| compound | space group | functional | result |
|---|---|---|---|
| Al$_6$Co$_5$Cu | Cmmm | HISS | computed energy band gap 0.0 eV |
| GaPt$_9$Sc$_2$ | P4/mmm | r²SCAN | bulk elastic modulus 226 GPa |